First-principles data

compound	space group	case	theory	remark	result
gas-phase dissociative ionization e⁻ + CuH(acac) → Cu(acac)⁺ + H + 2 e⁻	-	acac: acetylacetonato	PBE0-D3(BJ)//ωB97X-D3(BJ)	not checked against measurements	thermochemical reaction threshold ΔE(0 K) 9.42 eV
gaseous YI3	-	name: yttrium triiodide	PBE0-D3(BJ)//ωB97X-D3(BJ)	not checked against measurements	vertical ionization energy 9.14 eV; adiabatic IP 8.86 eV; EA_adiab 1.88 eV
wurtzite Al0.75Sc0.25N doped with 8.33% Ga on the cation sites	-	(0001) film, εxx = εyy = +3%, single SQS cell (Al32Sc12Ga4N48)	r2SCAN+rVV10	this method missed its lab check	electromechanical coupling factor kt² 28.7 %
glassy InGaZnO4	-	Ga atom (with a share of the trapped electrons; neighbours O at 1.92, 1.96 and 1.97 Å; nearest metal Zn at 2.46 Å; 2.87 Å from the defect) at an O vacancy holding one H (charge -1; as H on metal; the missing O was bonded to 1 In, 2 Ga and 1 Zn; nearest metals Zn at 1.8 Å, Ga at 2.2 Å, Ga at 2.4 Å, In at 2.5 Å and Ga at 2.9 Å)	DFT (r2SCAN)	not checked against measurements; a learned potential made the glass; it may ionize in a larger cell; metals trap two of the electrons, and in HSE06 such forms are almost never as stable as charge +1; includes a lasting rearrangement of the glass; without the cell's charged background, about 0.2 eV higher per unit of positive charge; with the core hole its sign may differ	initial-state Ga 1s binding energy relative to the average for gallium in the defect-free film 0.26 eV; Ga 1s binding energy shift in the initial-state approximation, relative to the same atom without the defect 0.25 eV
pyridine adsorbed on bare α-quartz SiO2(0001), closed by siloxane bridges	-	coverage 0.70 per nm², intact	CCSD(T)-corrected RPA+rSE//r2SCAN+rVV10	not checked against measurements	adsorption energy E_ads (negative = exothermic) -0.33 eV
cubic Rh	No. 225	brittle cleavage on a (111) plane containing an interstitial hydrogen layer, Γ_H = 4.0 nm⁻² (1 per 4 primitive 2D cells), cell charge q = 0, cleaved between atomic planes spaced by 2.19 Å	DFT (r2SCAN)	not checked against measurements	relaxed cleavage energy (sum over both faces) 3.99 J/m²
MoOCl(ads) → MoCl(ads) + O(ads) on Si-terminated Mo5Si3(110)	-	-	optB88-vdW//rev-vdW-DF2	the same calculation in rev-vdW-DF2 missed its lab check; the saddle has no imaginary mode on a rigid slab	activation energy from the adsorbed reactant 0.18 eV
bare Mo(110)	-	F atom (bonded to C; F-C 1.34 Å; one of 3 alike) of intact adsorbed hexafluoroacetylacetone (enol), coverage 0.89 per nm²	r2SCAN ΔSCF on r2SCAN+rVV10 geometries	not checked against measurements	core-level F 1s binding-energy shift (relative to F bonded to C in gaseous Hhfac, 1.35 Å from its heavy neighbour, after adding the adsorbate-free surface's work function) -2.09 eV; initial-state part of the F 1s shift (relative to F bonded to C in gaseous Hhfac, 1.35 Å from its heavy neighbour, after adding the adsorbate-free surface's work function) -0.22 eV; final-state (screening) part of the F 1s shift (relative to F bonded to C in gaseous Hhfac, 1.35 Å from its heavy neighbour, after adding the adsorbate-free surface's work function) -1.87 eV